r²SCAN run on La₃IrGe₃ [C2/m] finished: number of 4s electrons per germanium atom in filled states = 1.4, DOS-weighted average of E − EF over occupied Ge 4s states = -8.50 eV, number of 4p electrons per germanium atom in filled states = 2.8, DOS-weighted average of E − EF over occupied Ge 4p states = -2.53 eV
r²SCAN run on CuTa₄Se₈ [P6₃/mmc] finished: number of 3d electrons per copper atom in filled states = 9.7, DOS-weighted average of E − EF over occupied Cu 3d states = -2.30 eV, number of 5d electrons per tantalum atom in filled states = 3.9, DOS-weighted average of E − EF over occupied Ta 5d states = -2.86 eV, number of 4p electrons per selenium atom in filled states = 4.4, DOS-weighted average of E − EF over occupied Se 4p states = -3.50 eV
r²SCAN run on Ag₂In₂Bi [P4/mbm] finished: number of 6s electrons per bismuth atom in filled states = 1.9, DOS-weighted average of E − EF over occupied Bi 6s states = -10.74 eV, number of 6p electrons per bismuth atom in filled states = 3.1, DOS-weighted average of E − EF over occupied Bi 6p states = -2.89 eV
r²SCAN+U run on SrV₃(BO₃)₄ [P1] finished: number of 3d electrons per vanadium atom in filled states = 3.0, vanadium 3d band centre (filled states only, valence band top at zero) = -2.91 eV, number of 2p electrons per boron atom in filled states = 1.0, boron 2p band centre (filled states only, valence band top at zero) = -6.29 eV, number of 2p electrons per oxygen atom in filled states = 5.0, oxygen 2p band centre (filled states only, valence band top at zero) = -4.66 eV
r²SCAN run on MgRh2Sn [P4/mmm] finished: number of 4d electrons per rhodium atom in filled states = 8.7, DOS-weighted average of E − EF over occupied Rh 4d states = -2.58 eV, number of 5s electrons per tin atom in filled states = 1.3, DOS-weighted average of E − EF over occupied Sn 5s states = -8.79 eV, number of 5p electrons per tin atom in filled states = 2.8, DOS-weighted average of E − EF over occupied Sn 5p states = -4.28 eV
r²SCAN run on YSc₂GaO [P4/mmm] finished: number of 4p electrons per gallium atom in filled states = 2.7, DOS-weighted average of E − EF over occupied Ga 4p states = -2.27 eV, number of 2p electrons per oxygen atom in filled states = 4.9, DOS-weighted average of E − EF over occupied O 2p states = -7.11 eV
r²SCAN run on V₂Ir₅Pd [Amm2] finished: number of 3d electrons per vanadium atom in filled states = 3.8, DOS-weighted average of E − EF over occupied V 3d states = -2.56 eV, number of 5d electrons per iridium atom in filled states = 7.9, DOS-weighted average of E − EF over occupied Ir 5d states = -3.80 eV, number of 4d electrons per palladium atom in filled states = 9.1, DOS-weighted average of E − EF over occupied Pd 4d states = -4.31 eV
r²SCAN run on YGa₆ [P4/nbm] finished: number of 4d electrons per yttrium atom in filled states = 2.1, DOS-weighted average of E − EF over occupied Y 4d states = -2.56 eV, number of 4s electrons per gallium atom in filled states = 1.0, DOS-weighted average of E − EF over occupied Ga 4s states = -6.57 eV, number of 4p electrons per gallium atom in filled states = 2.0, DOS-weighted average of E − EF over occupied Ga 4p states = -3.91 eV
r²SCAN run on SrScPt2Ga [I-4m2] finished: number of 4p electrons per gallium atom in filled states = 2.4, DOS-weighted average of E − EF over occupied Ga 4p states = -3.12 eV
r²SCAN run on Sc₆Mg₅Sb [Cmmm] finished: number of 3d electrons per scandium atom in filled states = 2.1, DOS-weighted average of E − EF over occupied Sc 3d states = -1.10 eV, number of 5s electrons per antimony atom in filled states = 1.6, DOS-weighted average of E − EF over occupied Sb 5s states = -10.23 eV, number of 5p electrons per antimony atom in filled states = 4.1, DOS-weighted average of E − EF over occupied Sb 5p states = -3.54 eV
r²SCAN run on Tl₃Mn₂CrSe₆ [C2/m] finished: number of 6s electrons per thallium atom in filled states = 1.8, DOS-weighted average of E − EF over occupied Tl 6s states = -5.13 eV, number of 6p electrons per thallium atom in filled states = 1.1, number of 3d electrons per manganese atom in filled states = 5.3, DOS-weighted average of E − EF over occupied Mn 3d states = -3.41 eV, number of 3d electrons per chromium atom in filled states = 4.7
r²SCAN run on CaV₂O₆ [Pmn2₁] finished: number of 3d electrons per vanadium atom in filled states = 2.9, vanadium 3d band centre (filled states only, valence band top at zero) = -3.23 eV, number of 2p electrons per oxygen atom in filled states = 4.8, oxygen 2p band centre (filled states only, valence band top at zero) = -2.23 eV
r²SCAN+rVV10 run on C₁₅H₁₄BrNO [C2] finished: number of 2p electrons per carbon atom in filled states = 2.8, carbon 2p band centre (filled states only, valence band top at zero) = -4.79 eV, number of 1s electrons per hydrogen atom in filled states = 0.7, hydrogen 1s band centre (filled states only, valence band top at zero) = -5.67 eV, number of 2p electrons per oxygen atom in filled states = 4.7, oxygen 2p band centre (filled states only, valence band top at zero) = -4.63 eV
r²SCAN run on LaVSn₃ [P6₃/mmc] finished: number of 5d electrons per lanthanum atom in filled states = 2.1, DOS-weighted average of E − EF over occupied La 5d states = -2.80 eV, number of 4f electrons per lanthanum atom in filled states = 0.2, DOS-weighted average of E − EF over occupied La 4f states = -1.29 eV, number of 3d electrons per vanadium atom in filled states = 4.0, DOS-weighted average of E − EF over occupied V 3d states = -1.44 eV
r²SCAN run on IrSiTe [P2₁/c] finished: number of 5p electrons per tellurium atom in filled states = 4.0, tellurium 5p band centre (filled states only, valence band top at zero) = -3.61 eV
r²SCAN run on CaMgCd4 [C2/m] finished: number of 4d electrons per cadmium atom in filled states = 10, DOS-weighted average of E − EF over occupied Cd 4d states = -9.28 eV